Ta2Ir5Fe (Amm2) | PET-OMat-S (machine-learned potential) (remark: without LO-TO splitting) | maximum zone-center phonon frequency (no LO-TO splitting): 208 cm⁻¹
SrTaO3 (I4/mcm), +1.5% uniaxial strain along [110] | r²SCAN | atomic volume: 13.3 Å³ per atom